Calculated properties

Q: What does r2SCAN on HSE06 geometries give for Zr replacing Al adjacent to Cl replacing O in sapphire (aluminum(III) oxide) (0 charge state, S = 1, near-C1 symmetry) (remark: the ground state is unsure)?
A: The total spin population on the Al atoms is 0.10 electrons, the total spin population on the Cl atoms is 0.14 electrons, the total spin population on the O atoms is 0.50 electrons and the total spin population on the Zr atoms is 1.27 electrons.

Task: estimate the DD-PBE0 on HSE06 geometries result for Y replacing Al adjacent to Hf replacing Al in wurtzite aluminium nitride in P6_3mc (charge state 0, total spin 1/2, approximate point group C1).
Answer: total spin population on the Al atoms 0.18 electrons, total spin population on the Hf atoms 0.31 electrons, total spin population on the N atoms 0.29 electrons and total spin population on the Y atoms 0.22 electrons